Calculated properties

Q: What does PET-MAD-S 1.6+D3(BJ) (machine-learned potential) give for monoclinic Ga2TeS [#10]?
A: The modulus of rigidity (Hill average) is 13.46 GPa, the Hill-averaged Young's modulus is 35.28 GPa and the ν_VRH is 0.310.

Q: What does PET-OMat-S (machine-learned potential) give for orthorhombic Zr2ZnSi [#38]?
A: The modulus of rigidity (Hill average) is 72.24 GPa, the Hill-averaged Young's modulus is 180.3 GPa, the ν_VRH is 0.248, the polycrystalline longitudinal elastic wave velocity v_l is 5.913 km/s, the aggregate shear-wave velocity V_S is 3.422 km/s and the elastic Debye temperature θ_D is 427.1 K.

Task: estimate the PET-OMat-S (machine-learned potential) result for tetragonal FePt2Au [#123].
Answer: modulus of rigidity (Hill average) 52.00 GPa, Hill-averaged Young's modulus 141.3 GPa, C11 259.9 GPa, C12 93.45 GPa, C13 141.5 GPa and C33 226.6 GPa

Task: estimate the PBEsol result for rhombohedral CaCu3SiGe3O12 [#148].
Answer: modulus of rigidity (Hill average) 135.7 GPa, Hill-averaged Young's modulus 339.5 GPa, highest Gamma-point phonon wavenumber of the calculated cell 712.7 cm⁻¹, highest spin magnetic moment among all atomic sites 0.615 μB, mixing energy relative to CaCu3Ge4O12 and CaCu3Si4O12 in the Im-3 structure 5.964 meV per atom and ν_VRH 0.251